DFT results

Q: What does r²SCAN give for the (20-1) surface of alpha-TiO in C2/m?
A: The surface formation energy is 1.39 J/m².

Task: estimate the r2SCAN+rVV10 result for LaAlS3 in C2/c.
Answer: ρ 3.54 g/cm3, energy above the lowest-energy combination of other phases 61 meV/atom and crystal binding energy relative to isolated atoms 5.32 eV atom⁻¹